Task: estimate the r2SCAN+rVV10 on rescaled rev-vdW-DF2 geometries result for Hf in place of one Si atom 2.6 Å below the Si-terminated MnP-type RhSi(011) surface (axes b < a < c) (remark: the same calculation in rev-vdW-DF2 missed its lab check on pure metals).
Answer: substitutional formation energy E$_{form}$ (Hf supplied by solid hafnium, Si removed to solid silicon) 0.21 eV

Task: estimate the BEEF-vdW on rescaled rev-vdW-DF2 geometries result for chlorine replacing one aluminum atom in the outermost layer of the (110) surface of CoAl terminated by aluminum and cobalt (optimized geometry has Cl off its nominal site) (remark: the same calculation in rev-vdW-DF2 missed its lab check on pure metals).
Answer: substitutional formation energy E$_{f}$ (μ_Cl from gaseous HCl minus 1/2 H$_{2}$, μ_Al from bulk solid Al) 1.37 eV and segregation energy relative to the equivalent site 4.1 Å below the surface (negative if this site is favored) -4.37 eV

Q: What does RPBE on rescaled rev-vdW-DF2 geometries give for B substituting for one Zr atom at a depth of 4.6 Å in Si-terminated ZrSi$_{2}$(021) (axes c < a < b, B relaxes off the site) (remark: the same calculation in rev-vdW-DF2 missed its lab check on pure metals; a host atom moved far off its site; metastable, as the impurity lies lower away from the site)?
A: The E$_{subst}$ for B replacing Zr, with μ(B) = E(BH$_{3}$, gas) − (3/2)E(H$_{2}$, gas) and μ(Zr) = E(solid Zr) per atom is 4.53 eV.

Q: What does RPBE on rescaled rev-vdW-DF2 geometries give for Br substituting for one Si atom in the outermost atomic layer of Si-terminated TaSi$_{2}$(10$\bar{1}$2) (optimized geometry has Br off its nominal site) (remark: the same calculation in rev-vdW-DF2 missed its lab check on pure metals)?
A: The substitutional formation energy E$_{f}$ (μ_Br from gaseous HBr minus 1/2 H$_{2}$, μ_Si from bulk solid Si) is -0.54 eV and the segregation energy relative to the equivalent site 4.2 Å below the surface (negative if this site is favored) is -4.58 eV.